Compound & Symmetry & Theory & Formation energy [eV/atom] \\
\hline
ordered Sn0.75Si0.25 & I-42d & r2SCAN & 0.28 \\